r2SCAN+rVV10 run on KZn2TlSb2 (P-3m1) finished: electron effective mass in the ab plane = 0.25 m_0, electron effective mass along c = 0.32 m_0
r2SCAN run on RhCuSiS4 (Imma) finished: electron effective mass along c = 0.49 m_0, conduction-band effective mass along b = 0.55 m_0, conduction-band effective mass along a = 0.58 m_0